Simulation summary

Within PBEsol, BaSr2ZnTe4 [P2/m] is found to have a mean distance from the Zn site to its 6 nearest neighbours of 3.122 Å.

Within r2SCAN, ZnTi2Te4 [C2/m] is found to have a mean distance from the Zn site to its 6 nearest neighbours of 2.857 Å.

CaZn2S3 [C2/m] was studied in PBEsol, where its mean distance from the Zn site to its 6 nearest neighbours equals 2.560 Å.

NbZnI4 [C2/m] was studied in r²SCAN+D3(BJ), where its mean distance from the Zn site to its 6 nearest neighbours equals 2.877 Å.